{"formula": "Al4GeO8", "sg": "C2/m", "case": "(001) facet, 15.1 Å film", "xc": "PBEsol", "EA [eV]": 4.59}
{"formula": "InSb (indium(III) antimonide)", "case": "thin film exposing the (10-10) face, about 12 Å thick, with P for the outermost Sb", "xc": "HSEsol", "EA [eV]": 4.39}
{"formula": "BiSbSe2Te", "case": "point defect S_Se (next to 1 Bi and 2 Sb) in a sheet, 1 in 8", "xc": "HSE06@PBE", "remark": "doubtful", "EA [eV]": 4.37}
{"formula": "cubic aluminium phosphide", "case": "(110) facet, 7.8 Å film", "xc": "LDA", "EA [eV]": 4.71}
{"formula": "CsI", "sg": "Fm-3m", "case": "(001) surface, 7.8 Å film", "xc": "LDA", "EA [eV]": 1.68, "experiment": "CsI (Pm-3m): electron affinity 0.1 eV"}
{"formula": "vacancy-ordered double perovskite cesium hexaiodostannate(IV)", "case": "(111) facet, 6.7 Å film", "xc": "HSE03", "EA [eV]": 5.01}
{"formula": "Sc2GaN3", "sg": "P-3m1", "case": "(10-10) surface, 10.8 Å film", "xc": "PBE", "EA [eV]": 3.21}
{"formula": "NbOI2 (niobium oxydiiodide)", "sg": "C2", "case": "2D sheet, 2 layers", "xc": "HSE06@PBE", "EA [eV]": 3.81}